1. 2H-YCuO2 (P6_3/mmc), Cu-on-Y antisite, in the growth limit that most favours this defect: r2SCAN with HSE06 band edges (remark: further charges may be stable) formation energy with Fermi level in mid gap 0.99 eV
2. CaSi2O5 (P-1), Li on Ca's site, site 2i at 0.11 0.53 0.21, in the growth that favours it most: r2SCAN with HSE06 band edges (remark: further charges may be stable) formation energy with Fermi level in mid gap -0.24 eV
3. CaF2 (Fm-3m), F vacancy, in the growth that favours it most: r2SCAN with HSE06 band edges formation energy with Fermi level in mid gap -2.04 eV
4. CdZn2Te3 (Cc), Li dopant on a Zn site, 4a (0.0, 0.25, 0.5), allowed μi giving the lowest defect ΔHf: r2SCAN+rVV10 with HSE06 band edges formation energy with Fermi level in mid gap -0.05 eV
5. tetragonal DyNbO4, N dopant on an O site, in the growth limit that most favours this defect: r2SCAN with HSE06 band edges (remark: further charges may be stable) formation energy with Fermi level in mid gap 1.83 eV
6. Ba6Te3SeS2 (C2/m), Te vacancy, site 2a at 0 0 0, in the growth that favours it most: r2SCAN+rVV10 with HSE06 band edges (remark: further charges may be stable) formation energy with Fermi level in mid gap -0.93 eV
7. galena (PbS) (Fm-3m), interstitial Fe, in the growth that favours it most: r2SCAN+rVV10 with HSE06 band edges (remark: further charges may be stable) formation energy with Fermi level in mid gap 1.49 eV
8. Li2PdO2 (Immm), Cl dopant on an O site, in the growth limit that most favours this defect: r2SCAN with HSE06 band edges (remark: further charges may be stable) formation energy with Fermi level in mid gap 2.81 eV
9. P-Cu2MoS4, Cu-site vacancy, in the growth limit that most favours this defect: r2SCAN+rVV10 with HSE06 band edges (remark: further charges may be stable) formation energy with Fermi level in mid gap 0.98 eV
10. B1 MgS, Dy dopant on a Mg site, in the growth limit that most favours this defect: r2SCAN with HSE06 band edges (remark: further charges may be stable) formation energy with Fermi level in mid gap -0.56 eV
11. monoclinic ZrO2 (P21/c), Y on Zr's site, in the growth that favours it most: r2SCAN with HSE06 band edges (remark: further charges may be stable) formation energy with Fermi level in mid gap 0.11 eV
12. Ca3SiO (Imma), Si-site vacancy, in the growth limit that most favours this defect: r2SCAN with HSE06 band edges (remark: further charges may be stable) formation energy with Fermi level in mid gap 1.20 eV
13. CaYCuTeSe2 (Cmcm), Ca-site vacancy, in the growth limit that most favours this defect: r2SCAN+rVV10 with HSE06 band edges formation energy with Fermi level in mid gap 0.25 eV
14. MgGa2SiAs4 (I-42m), P dopant on a Si site, in the growth limit that most favours this defect: r2SCAN with HSE06 band edges formation energy with Fermi level in mid gap 1.11 eV
15. cubic Y2O3 (Ia-3), C dopant on an O site, in the growth limit that most favours this defect: r2SCAN with HSE06 band edges (remark: further charges may be stable) formation energy with Fermi level in mid gap 3.27 eV
16. Mg2NbN3 (C2/c), H interstitial, in the growth limit that most favours this defect: r2SCAN with HSE06 band edges formation energy with Fermi level in mid gap 1.12 eV